compound & case & method & remark & result \\
\hline
substrate-free (0001) slab of 4 cation planes cut from hexagonal La2O3 (space group P-3m1) & indexed on a 3.9 × 3.9 × 6.1 Å cell, 2×2 cell, with 3 HF taken up on each face per 53 Å² cell & LDA on r2SCAN+rVV10 geometries & not checked against measurements; the film left that phase as it relaxed, and what it became depends on the search; the phase may yet survive in DFT & surface excess energy per unit area relative to the parent crystal and gaseous HF at 0 K, averaged over both sides -1.170 J m-2; ΔE relative to bulk P-3m1 hexagonal phase and free HF (0 K) -487.6 meV per cation; average adsorption energy E_ads per HF molecule, referenced to the clean slab (negative if favourable) -2.375 eV \\
freestanding HfO2 membrane with (111) faces and 2 cation layers, derived from the polar oIII polymorph (Pca2_1) & polar axis c, with 4 × (O replaced by 2 F) on each face per 45 Å² cell & HSE06 on r2SCAN+rVV10 geometries & not checked against measurements; includes the effect of the field from its faces' net charge; it may have no barrier to the lower form; only metastable & area-normalized excess energy ΔE/2A (average of both faces, relative to the crystal and free HF and H2O at 0 K) -0.616 J m-2; ΔE vs. bulk m-phase (P21/c) and free HF and H2O at 0 K -359.6 meV per cation; ΔE_rxn per O exchanged for 2 F (clean-slab reference, HF consumed, H2O formed, negative if favored) -1.290 eV \\